{"formula": "gas-phase protolysis SiCl(CH3)3 + CH3C(O)OH → SiCl(CH3)2(OC(CH3)(O)) + CH4", "xc": "transition-state theory with Eckart tunneling on PW6B95-D3(BJ)//ωB97X-D3(BJ)", "remark": "the same calculation in ωB97M-V missed its lab check on rates", "base-10 logarithm of the limiting high-pressure rate constant k∞ in cm³ molecule⁻¹ s⁻¹ at 100 °C": -35.4, "base-10 logarithm of the limiting high-pressure rate constant k∞ in cm³ molecule⁻¹ s⁻¹ at 200 °C": -31.3, "base-10 logarithm of the limiting high-pressure rate constant k∞ in cm³ molecule⁻¹ s⁻¹ at 300 °C": -28.5, "base-10 logarithm of the limiting high-pressure rate constant k∞ in cm³ molecule⁻¹ s⁻¹ at 400 °C": -26.6}
{"formula": "ligand-exchange channel of the gas-phase Ti(CH3)Cl3 + SiH3N(CH3)2 reaction leading to Ti(N(CH3)2)Cl3 + SiH3CH3", "xc": "transition-state theory with Eckart tunneling on PBE0-D3(BJ)//ωB97X-D3(BJ)", "remark": "not checked against measurements", "base-10 logarithm of the limiting high-pressure rate constant k∞ in cm³ molecule⁻¹ s⁻¹ at 100 °C": -24.8, "base-10 logarithm of the limiting high-pressure rate constant k∞ in cm³ molecule⁻¹ s⁻¹ at 200 °C": -23.2, "base-10 logarithm of the limiting high-pressure rate constant k∞ in cm³ molecule⁻¹ s⁻¹ at 300 °C": -22.1, "base-10 logarithm of the limiting high-pressure rate constant k∞ in cm³ molecule⁻¹ s⁻¹ at 400 °C": -21.4}
{"formula": "the gas-phase insertion SiH2Cl2 + GeH2 → GeH2ClSiH2Cl", "xc": "transition-state theory with Eckart tunneling on CCSD(T)//ωB97X-D3(BJ)", "remark": "the same calculation in ωB97M-V missed its lab check on rates; may be far slower at low pressure; its basis overbinds saddles with such heavy atoms, so the barrier is probably too low", "base-10 logarithm of the limiting high-pressure rate constant k∞ in cm³ molecule⁻¹ s⁻¹ at 100 °C": -15.6, "base-10 logarithm of the limiting high-pressure rate constant k∞ in cm³ molecule⁻¹ s⁻¹ at 200 °C": -15.2, "base-10 logarithm of the limiting high-pressure rate constant k∞ in cm³ molecule⁻¹ s⁻¹ at 300 °C": -14.9, "base-10 logarithm of the limiting high-pressure rate constant k∞ in cm³ molecule⁻¹ s⁻¹ at 400 °C": -14.6}
{"formula": "gas-phase protolysis Pt(CH3)2(cod) + PH3 → Pt(CH3)(PH2)(cod) + CH4", "case": "cod: 1,5-cyclooctadiene", "xc": "transition-state theory with Eckart tunneling on ωB97M-V//ωB97X-D3(BJ)", "remark": "this method missed its lab check on rates", "base-10 logarithm of the limiting high-pressure rate constant k∞ in cm³ molecule⁻¹ s⁻¹ at 100 °C": -28.8, "base-10 logarithm of the limiting high-pressure rate constant k∞ in cm³ molecule⁻¹ s⁻¹ at 200 °C": -25.8, "base-10 logarithm of the limiting high-pressure rate constant k∞ in cm³ molecule⁻¹ s⁻¹ at 300 °C": -23.8, "base-10 logarithm of the limiting high-pressure rate constant k∞ in cm³ molecule⁻¹ s⁻¹ at 400 °C": -22.3}
{"formula": "metathesis reaction BCl(CH3)2 + Al(CH3)3 → B(CH3)3 + Al(CH3)2Cl in the gas phase", "xc": "transition-state theory with Eckart tunneling on ωB97M-V//ωB97X-D3(BJ)", "remark": "not checked against measurements; overstated, as the saddle lies below the reactants", "base-10 logarithm of the limiting high-pressure rate constant k∞ in cm³ molecule⁻¹ s⁻¹ at 100 °C": -13.2, "base-10 logarithm of the limiting high-pressure rate constant k∞ in cm³ molecule⁻¹ s⁻¹ at 200 °C": -13.6, "base-10 logarithm of the limiting high-pressure rate constant k∞ in cm³ molecule⁻¹ s⁻¹ at 300 °C": -13.8, "base-10 logarithm of the limiting high-pressure rate constant k∞ in cm³ molecule⁻¹ s⁻¹ at 400 °C": -13.9}
{"formula": "gas-phase oxidative addition of HCl to IrH(PF3)3 to form IrH2Cl(PF3)3", "xc": "transition-state theory with Eckart tunneling on PBE0-D3(BJ)//ωB97X-D3(BJ)", "remark": "the same calculation in ωB97M-V missed its lab check on rates; may be far slower at low pressure", "base-10 logarithm of the limiting high-pressure rate constant k∞ in cm³ molecule⁻¹ s⁻¹ at 100 °C": -13.0, "base-10 logarithm of the limiting high-pressure rate constant k∞ in cm³ molecule⁻¹ s⁻¹ at 200 °C": -13.2, "base-10 logarithm of the limiting high-pressure rate constant k∞ in cm³ molecule⁻¹ s⁻¹ at 300 °C": -13.3, "base-10 logarithm of the limiting high-pressure rate constant k∞ in cm³ molecule⁻¹ s⁻¹ at 400 °C": -13.3}
{"formula": "gas-phase reaction of SiH(N(CH3)2)3 and GeH4 yielding SiH2(N(CH3)2)2 and GeH3N(CH3)2", "xc": "transition-state theory with Eckart tunneling on ωB97M-V//ωB97X-D3(BJ)", "remark": "not checked against measurements", "base-10 logarithm of the limiting high-pressure rate constant k∞ in cm³ molecule⁻¹ s⁻¹ at 100 °C": -34.2, "base-10 logarithm of the limiting high-pressure rate constant k∞ in cm³ molecule⁻¹ s⁻¹ at 200 °C": -30.0, "base-10 logarithm of the limiting high-pressure rate constant k∞ in cm³ molecule⁻¹ s⁻¹ at 300 °C": -27.2, "base-10 logarithm of the limiting high-pressure rate constant k∞ in cm³ molecule⁻¹ s⁻¹ at 400 °C": -25.3}
{"formula": "protonolysis reaction SiHCl2F(g) + HF(g) → SiCl2F2(g) + H2(g)", "xc": "transition-state theory with Eckart tunneling on CCSD(T)//ωB97X-D3(BJ)", "remark": "the same calculation in ωB97M-V missed its lab check on rates", "base-10 logarithm of the limiting high-pressure rate constant k∞ in cm³ molecule⁻¹ s⁻¹ at 100 °C": -33.7, "base-10 logarithm of the limiting high-pressure rate constant k∞ in cm³ molecule⁻¹ s⁻¹ at 200 °C": -29.4, "base-10 logarithm of the limiting high-pressure rate constant k∞ in cm³ molecule⁻¹ s⁻¹ at 300 °C": -26.6, "base-10 logarithm of the limiting high-pressure rate constant k∞ in cm³ molecule⁻¹ s⁻¹ at 400 °C": -24.6}